DFT results

DFT-PBEsol predicts that the (11-20) surface of Ir2CoZn in R3m (8.1 Å film) has a mean distance to the nearest neighbour of 2.498 Å, a distance between the film's outermost nuclei of 6.906 Å and a shortest distance between two atoms of 2.405 Å. DFT (r2SCAN) gives a Mg2 Si1(311) slab in Fm-3m, cubic (5.7 Å film) a mean distance to the nearest neighbour of 2.526 Å, a distance between the film's outermost nuclei of 4.771 Å and a shortest distance between two atoms of 2.464 Å. DFT (r2SCAN) predicts that an In1 Sc2 Zr1(100) slab in I4/mmm, tetragonal (10.9 Å film) has a mean distance to the nearest neighbour of 3.078 Å, a distance between the film's outermost nuclei of 8.796 Å and a shortest distance between two atoms of 3.021 Å. DFT (r2SCAN) gives an O1 Sc6 Sn2(111) slab in Fm-3m, cubic (10.2 Å film) a mean distance to the nearest neighbour of 2.427 Å, a distance between the film's outermost nuclei of 7.800 Å and a shortest distance between two atoms of 2.213 Å. DFT (r2SCAN) gives an Ag2 Ba4 Pt1(110) slab in C2/m, monoclinic (9.0 Å film) a mean distance to the nearest neighbour of 2.977 Å, a distance between the film's outermost nuclei of 7.985 Å and a shortest distance between two atoms of 2.813 Å. HSE06+D3 predicts that a 2D form of Se2 Te1 in R-3m, rhombohedral (3 layers) has a mean distance to the nearest neighbour of 2.790 Å, a height between the outermost atoms of 15.82 Å and a mean spacing of the layers of 6.273 Å. DFT (r2SCAN) gives the (001) surface of HfAg in P4/nmm (19.6 Å film) a mean distance to the nearest neighbour of 2.865 Å, a distance between the film's outermost nuclei of 17.69 Å and a shortest distance between two atoms of 2.836 Å. DFT-PBEsol gives the (010) surface of LiPrO2 in P21/c (6.0 Å film) a mean distance to the nearest neighbour of 1.958 Å, a distance between the film's outermost nuclei of 4.847 Å and a shortest distance between two atoms of 1.825 Å. DFT (r2SCAN) gives the (11-20) surface of Ge3Si2C in P3m1 (3.7 Å film) a mean distance to the nearest neighbour of 2.095 Å, a distance between the film's outermost nuclei of 2.917 Å and a shortest distance between two atoms of 1.799 Å. DFT (r2SCAN) gives an ordered W0.5Mo0.5(010) slab in Cmme, orthorhombic (8.9 Å film) a mean distance to the nearest neighbour of 2.672 Å, a distance between the film's outermost nuclei of 6.582 Å and a shortest distance between two atoms of 2.663 Å. DFT (r2SCAN) predicts that an Ir5 Mo1(110) slab in C2/m, monoclinic (10.4 Å film) has a mean distance to the nearest neighbour of 2.632 Å, a distance between the film's outermost nuclei of 9.075 Å and a shortest distance between two atoms of 2.587 Å. DFT (r2SCAN) gives a S4 Sn1 Zr1(100) slab in P21, monoclinic (6.2 Å film) a mean distance to the nearest neighbour of 2.396 Å, a distance between the film's outermost nuclei of 5.702 Å and a shortest distance between two atoms of 2.350 Å. hybrid DFT (HSE06) predicts that a Br5 Fr4 Rb1(010) slab in Immm, orthorhombic (10.9 Å film) has a mean distance to the nearest neighbour of 3.637 Å, a distance between the film's outermost nuclei of 7.426 Å and a shortest distance between two atoms of 3.506 Å. DFT-PBEsol predicts that a (110)-cut slab of Fe1 In1 Ti2 (about 8 Å thick (on the ordered crystal's own axes), with Ga for the outermost In) has a mean distance to the nearest neighbour of 2.504 Å, a height between the outermost atoms of 6.083 Å and a distance from a replaced site to the nearest atom of the rest of the film of 2.811 Å. DFT-PBEsol gives a (11-20) film of La2Zr3Zn2 (about 8 Å thick (on the ordered crystal's own axes), with Y for the outermost La) a mean distance to the nearest neighbour of 2.889 Å, a height between the outermost atoms of 5.222 Å and a distance from a replaced site to the nearest atom of the rest of the film of 3.089 Å. DFT (r2SCAN) predicts that a Hg2 La1(11-20) slab in P6/mmm, hexagonal (5.0 Å film) has a mean distance to the nearest neighbour of 3.163 Å, a distance between the film's outermost nuclei of 2.976 Å and a shortest distance between two atoms of 3.101 Å.